rev-vdW-DF2 run on interstitial C atom beneath the Ru(101̄1) surface, areal carbon concentration 1.5 nm⁻², lowest-energy configuration with the atom 2.15–4.3 Å below the surface finished: lowest of the three C normal-mode frequencies in a rigid host = 550 cm-1, C local vibrational mode (LVM) frequency, middle of three, host frozen = 624 cm-1, C local vibrational mode (LVM) frequency, highest of three, host frozen = 631 cm-1
rev-vdW-DF2 run on subsurface interstitial C under the ferromagnetic Ni(111) surface, 2.1 C atoms/nm², most stable site 2.15 to 4.3 Å deep finished: lowest of the three C normal-mode frequencies in a rigid host = 637 cm-1, C local vibrational mode (LVM) frequency, middle of three, host frozen = 639 cm-1, C local vibrational mode (LVM) frequency, highest of three, host frozen = 657 cm-1